When LuNiSn (Pnma) (relaxed using the r2SCAN functional, b the shortest axis and c the longest) is calculated with r2SCAN + spin-orbit coupling, the product of bulk resistivity and electron mean free path for current along a, with constant mean free path is 19.9 ×10⁻¹⁶ Ω m², the ρλ along the b axis at constant λ is 12.1 ×10⁻¹⁶ Ω m², the resistivity–mean free path product for transport along c, constant-λ approximation is 24.5 ×10⁻¹⁶ Ω m² and the ρ×λ figure of merit (constant mean free path, from the isotropic average of the conductivity tensor) is 17.3 ×10⁻¹⁶ Ω m².
When Pd$_3$Bi (Pmma) (structure relaxed with r2SCAN, axes chosen so that a > b > c) is calculated with HSE, the product of bulk resistivity and electron mean free path for current along a, with constant mean free path is 19.4 ×10⁻¹⁶ Ω m², the ρλ along the b axis at constant λ is 26.1 ×10⁻¹⁶ Ω m², the resistivity–mean free path product for transport along c, constant-λ approximation is 14.4 ×10⁻¹⁶ Ω m² and the ρ×λ figure of merit (constant mean free path, from the isotropic average of the conductivity tensor) is 18.8 ×10⁻¹⁶ Ω m².
We ran LAK on B2 AuZn (Pm-3m) (r2SCAN structure) (remark: the lattice has imaginary phonons at 295 K in one or more functionals) and found that its ρ₀λ product (constant mean free path approximation) is 8.29 ×10⁻¹⁶ Ω m².
When PtGe$_2$ (Pnnm) (after r2SCAN structural relaxation, unit cell with c < a < b) is calculated with r²SCAN, the product of bulk resistivity and electron mean free path for current along a, with constant mean free path is 19.8 ×10⁻¹⁶ Ω m², the ρλ along the b axis at constant λ is 13.4 ×10⁻¹⁶ Ω m², the resistivity–mean free path product for transport along c, constant-λ approximation is 18.8 ×10⁻¹⁶ Ω m² and the ρ×λ figure of merit (constant mean free path, from the isotropic average of the conductivity tensor) is 16.8 ×10⁻¹⁶ Ω m².